DFT results

[MACE-MPA-0 (machine-learned potential)] NaAuCu2Hg2I8 (#22): average volume per atom = 39.0 Å3/atom
[DFT-r2SCAN] Ni8Ge5Si3 (#6): average volume per atom = 12.8 Å3/atom